[r2SCAN] Bi2MgSr2 (Cmc2_1, orthorhombic): hole conductivity effective mass (directional harmonic mean) = 0.221 m₀